Simulation summary

r²SCAN gives the (0001) surface of KAl$_{11}$O$_{16}$F$_{2}$ (space group #166) an ionization energy of 6.92 eV.
r²SCAN predicts that the (10$\bar{1}$2) surface of LaAlTeO$_{6}$ (space group #163) has an ionization energy of 6.55 eV.
r2SCAN+U+rVV10 predicts that the (001) surface of MnMoTeO6 (space group P21212) has an ionization energy of 7.26 eV.
r²SCAN gives the (0 0 1) surface of tetragonal In$_{2}$S$_{3}$ an ionization energy of 6.14 eV.
r²SCAN predicts that the (1 0 0) surface of InAlCl$_{4}$ (space group #19) has an ionization energy of 6.83 eV.
r²SCAN predicts that the (1 0 0) surface of K$_{3}$La(O$_{2}$)$_{3}$ (space group #198) has an ionization energy of 3.36 eV.
r²SCAN gives the (1 1 0) surface of LiBTeO$_{5}$ (space group #14) an ionization energy of 7.35 eV.
r²SCAN gives the (0 0 1) surface of ZrGeO$_{4}$ (space group #88) an ionization energy of 7.82 eV.